r2SCAN-D4//ωB97X-D3(BJ) run on gaseous Ru(chd)⁻, doublet, anion of: (1,3-cyclohexadiene)ruthenium finished: electronic energy of the quartet relative to the doublet = 0.33 eV